gas-phase reaction ZnCl(NHMe) → ZnHCl + HN=CH2 / transition-state theory on CCSD(T)//PBE0-D3(BJ) (remark: not checked against measurements) / log10(k∞/s⁻¹) at 200 °C -7.5 / log10(k∞/s⁻¹) at 300 °C -3.9 / log10(k∞/s⁻¹) at 400 °C -1.4